According to PBEsol, NaMg2AlS4 in I-42m has a unit-cell edge length a of 6.019 Å, a c of 9.904 Å, a theoretical density of 2.099 g cm⁻³, an average nearest-neighbor distance ⟨dNN⟩ of 2.362 Å and a S–neighbour distance averaged over the 4 closest atoms of 2.471 Å. At the r2SCAN level, Ba2TiNbO6 in Fm-3m shows a unit-cell edge length a of 8.098 Å. According to r2SCAN, the calcium nickel germanide CaNi₄Ge₆ in I4̄2m has a unit-cell edge length a of 6.273 Å, a c of 8.747 Å, a theoretical density of 6.857 g cm⁻³, an average nearest-neighbor distance ⟨dNN⟩ of 2.391 Å and a closest atom–atom distance of 2.275 Å. At the HSE06 level, Cr substituting for Sc in wolframite-type ScTaO4 in P2/c (1 in 4) shows a unit-cell edge length a of 4.747 Å, a b-axis length of 5.651 Å, a c of 5.084 Å, a mean dopant–neighbour distance over the 6 closest atoms of 2.022 Å and a relative variation of the volume per atom of -2.173 %. At the r2SCAN level, Ga4Al2PAs5 in Pm shows a unit-cell edge length a of 5.627 Å, a b-axis length of 3.987 Å and a c of 11.96 Å. At the PBEsol level, a slab model of the (101) surface of ordered Ta₂Ge₀.₅Si₀.₅ (ca. 8 Å thick) shows a unit-cell edge length a of 6.157 Å, a b-axis length of 8.005 Å, an average nearest-neighbor distance ⟨dNN⟩ of 2.574 Å and a geometric thickness (center to center of the outermost atoms) of 6.605 Å. According to r2SCAN+rVV10, LaCu2Sb2S2O4 in Fmmm has a unit-cell edge length a of 5.391 Å, a b-axis length of 5.400 Å and a c of 23.81 Å. At the r2SCAN level, the point defect Pt_Si in ditantalum silicide (Ta₂Si) in I4/mcm (1 out of 8) shows a unit-cell edge length a of 6.215 Å, a c of 5.044 Å, a mean dopant–neighbour distance over the 10 closest atoms of 2.650 Å and a relative variation of the volume per atom of 1.412 %. At the r2SCAN level, Sn₂Si₅C₄Ge₃ in P1 shows a unit-cell edge length a of 3.490 Å, a b-axis length of 6.178 Å and a c of 10.83 Å. At the r2SCAN level, Ga substituting for Si in Cu2ZnSiSe4 in Pmn21 (1 in 4) shows a unit-cell edge length a of 7.733 Å, a b-axis length of 6.799 Å, a c of 6.475 Å, a mean dopant–neighbour distance over the 4 closest atoms of 2.406 Å and a relative variation of the volume per atom of 0.704 %. At the HSE06 level, the point defect W_Hf in tetragonal hafnium(IV) oxide (12.5% W substitution) shows a unit-cell edge length a of 3.570 Å, a c of 5.114 Å, a mean dopant–neighbour distance over the 4 closest atoms of 2.006 Å and a relative variation of the volume per atom of -1.727 %. According to r2SCAN, the point defect Pb_Ti in zirconium titanium tantalum silicide ZrTiTa₂Si₈ in Pmm2 (1 out of 4) has a unit-cell edge length a of 3.597 Å, a b-axis length of 3.613 Å, a c of 14.49 Å, a mean dopant–neighbour distance over the 10 closest atoms of 2.881 Å and a relative variation of the volume per atom of 3.804 %. At the r2SCAN level, Li substituting for Nb in NbRh in P4/mmm (1 in 16) shows a unit-cell edge length a of 2.855 Å, a c of 3.800 Å, a mean dopant–neighbour distance over the 12 closest atoms of 2.765 Å and a relative variation of the volume per atom of -0.922 %. According to r2SCAN, the point defect Ge_Ga in Y-Cu-Ga compound YCu₃Ga₂ in P6₃/mmc (1 out of 12) has a unit-cell edge length a of 4.102 Å, a c of 13.18 Å, a mean dopant–neighbour distance over the 10 closest atoms of 2.704 Å and a relative variation of the volume per atom of -0.076 %. According to r2SCAN, BiTeO₄ in Cc has a unit-cell edge length a of 12.84 Å, a b-axis length of 5.611 Å and a c of 10.29 Å. At the HSE06 level, CsLiTlBi in R3m shows a unit-cell edge length a of 4.922 Å, a c of 21.80 Å, a theoretical density of 6.028 g cm⁻³, an average nearest-neighbor distance ⟨dNN⟩ of 3.215 Å and a closest atom–atom distance of 2.846 Å. According to r2SCAN, the point defect Al_Zn in melilite-type Ca₂ZnSi₂O₇ (1 out of 4) has a unit-cell edge length a of 7.807 Å, a c of 5.004 Å, a mean dopant–neighbour distance over the 4 closest atoms of 1.759 Å and a relative variation of the volume per atom of -0.313 %. At the r2SCAN level, Rb substituting for Ba (11-fold site) in Ba2SiSe4 in P21/m (12.5% Rb) shows a unit-cell edge length a of 7.036 Å, a b-axis length of 6.883 Å, a c of 9.385 Å, a mean dopant–neighbour distance over the 11 closest atoms of 3.602 Å and a relative variation of the volume per atom of -0.458 %. At the r2SCAN level, the point defect Al_Sn (next to 2 Si and 2 Sn) in ordered Sn₀.₂₅Ge₀.₁₈₇₅Si₀.₅₆₂₅ in Pm (1 out of 8) shows a unit-cell edge length a of 7.076 Å, a b-axis length of 4.018 Å, a c of 13.49 Å, a mean dopant–neighbour distance over the 4 closest atoms of 2.523 Å and a relative variation of the volume per atom of -1.200 %. At the r2SCAN level, the point defect Si_Al (site 3 of 3) in lanthanum gold aluminum germanide La₂Au₃Al₄Ge in C222 (1 out of 12) shows a unit-cell edge length a of 6.288 Å, a b-axis length of 6.307 Å, a c of 10.38 Å, a mean dopant–neighbour distance over the 5 closest atoms of 2.547 Å and a relative variation of the volume per atom of -0.436 %. According to r2SCAN, the point defect Zn_Sn in Nb-Ir-Sn compound Nb₆IrSn in Pm3̄ (1 out of 4) has a unit-cell edge length a of 5.200 Å, a mean dopant–neighbour distance over the 12 closest atoms of 2.886 Å and a relative variation of the volume per atom of -1.065 %. In the lab, Li2S (Fm-3m) shows a = 5.71 Å (fluorite, X-ray diffraction) and a density of 1.66 g/cm³ (given as specific gravity). According to PBEsol, cubic dilithium sulfide has a unit-cell edge length a of 5.655 Å, a theoretical density of 1.688 g cm⁻³, an average nearest-neighbor distance ⟨dNN⟩ of 2.449 Å and a closest atom–atom distance of 2.449 Å. At the PBEsol level, the point defect As_S in In₂GeSTe₂ in I4mm (1 out of 5) shows a unit-cell edge length a of 4.181 Å, a c of 17.74 Å, a mean dopant–neighbour distance over the 6 closest atoms of 2.842 Å and a relative variation of the volume per atom of 0.399 %. According to HSE06, the calcium magnesium aluminum nitride CaMg₂Al₂N₄ in Cm has a unit-cell edge length a of 11.28 Å, a b-axis length of 3.261 Å, a c of 8.019 Å, a theoretical density of 3.075 g cm⁻³, an average nearest-neighbor distance ⟨dNN⟩ of 1.992 Å and a Ca–neighbour distance averaged over the 6 closest atoms of 2.603 Å. According to r2SCAN+D3(BJ), Mn substituting for Ge in GeS2 in P42/nmc (1 in 8) has a unit-cell edge length a of 3.465 Å, a c of 10.99 Å, a mean dopant–neighbour distance over the 4 closest atoms of 2.242 Å and a relative variation of the volume per atom of -0.359 %. At the r2SCAN level, the point defect In_Ru in B2 ruthenium monoaluminide (1 out of 16) shows a unit-cell edge length a of 3.000 Å, a mean dopant–neighbour distance over the 8 closest atoms of 2.753 Å and a relative variation of the volume per atom of 1.814 %. According to r2SCAN, the Ba-Au-Sn-Bi compound Ba₂Au₃Sn₄Bi in P4̄m2 has a unit-cell edge length a of 5.004 Å and a c of 11.24 Å. According to HSE06, Zn8S4Se3Te in Pmm2 has a unit-cell edge length a of 3.974 Å, a b-axis length of 15.91 Å and a c of 5.610 Å. According to HSE06, Mg₇ReP₄N₁₂ in P1 (two solute atoms near each other) has a unit-cell edge length a of 7.320 Å, a b-axis length of 7.393 Å, a c of 9.761 Å and a shortest Re–Re distance of 2.368 Å. According to HSE06, Hg substituting for Cd in Cu2CdSiS4 in I-42m (1 in 5) has a unit-cell edge length a of 5.473 Å, a c of 10.39 Å, a mean dopant–neighbour distance over the 4 closest atoms of 2.562 Å and a relative variation of the volume per atom of 0.086 %. According to PBEsol, the point defect Pd_Mn in Pt-Mn compound PtMn in P4/mmm (1 out of 16) (remark: not the ground state) has a unit-cell edge length a of 2.850 Å, a c of 3.541 Å, a mean dopant–neighbour distance over the 12 closest atoms of 2.744 Å and a relative variation of the volume per atom of -0.166 %. At the r2SCAN level, the Ag-Cu-In compound Ag₄CuIn₃ in P3m1 shows a unit-cell edge length a of 3.097 Å and a c of 18.25 Å.